With rev-vdW-DF2, we obtain for the band of the Ge-H stretch of GeH bonded to Si (one mode per cell) at the reacting site after the step GeH3* → GeH* + H2(g) (at two bonded surface atoms (Si-GeH3 and Si-H)) on otherwise H-covered Si(110) (1.3 nm² cell) (remark: not checked against measurements; the product may have lower forms) an absolute IR intensity A per cell (E-field perpendicular to the surface) of 3.3 km/mol.

With DFT (r2SCAN), we obtain for an In atom (bonded to 6 O; 3.44 Å from the defect) at interstitial H (charge +1; as a hydroxyl; nearest metals Ga at 2.3 Å, Zn at 2.7 Å, In at 2.7 Å, Ga at 2.9 Å and In at 2.9 Å) in amorphous In-Ga-Zn oxide (In:Ga:Zn = 1:3:2) (remark: such values missed their lab check, which had only other elements; a learned potential made the glass) a QCC C_Q for In-115 of 124 MHz and an EFG asymmetry parameter η of 0.32.

Calculations on the reaction OH* + Hhfac → hfac* + H2O (Hhfac = hexafluoroacetylacetone (enol)) on a-HfO2 (6.7 OH/nm²) (1.19 nm² slab cell, gas phase at 10 Pa) with transition-state theory on rev-vdW-DF2//r2SCAN+rVV10 (remark: this method missed its lab check on sticking probabilities; one patch of a glass that a learned potential made; other bonds change too; with estimated vibrations) yield a log10 of net reaction events per site per second at 150 °C, disregarding competing reactions of 4.2, a log10 of net reaction events per site per second at 250 °C, disregarding competing reactions of 2.2, a log10 of net reaction events per site per second at 350 °C, disregarding competing reactions of 1.3 and a log10 of net reaction events per site per second at 450 °C, disregarding competing reactions of 1.2.

Calculations on a-InGaZnO (In:Ga:Zn = 2:1:2) with one O atom replaced by F (oxygen position formerly bound to one gallium (1.90 Å) and two indium atoms (2.04, 2.11 Å)) with hybrid DFT (HSE06) (remark: a learned potential made the glass; not checked against measurements; one site in one model) yield an energy of reaction of ½F2 with the oxygen vacancy of charge 0 to give a filled site of charge +1 (Fermi level at the bottom of the conduction band, negative if energetically favourable) of -4.02 eV and an energy of reaction of ½F2 with the oxygen vacancy of charge +2 to give a filled site of charge +1 (Fermi level at the bottom of the conduction band, negative if energetically favourable) of -3.77 eV.